DFT results

Li2PtH4 (I4/mmm) by r2SCAN -> cohesion energy calculated with SO coupling 2.99 eV atom⁻¹
SrCeO2I (Cmcm) by r2SCAN+U -> Bader volume averaged over Sr sites 18.9 Å3, Bader volume averaged over Ce sites 21.2 Å3, Bader volume averaged over O sites 15.8 Å3, Bader volume averaged over I sites 50.0 Å3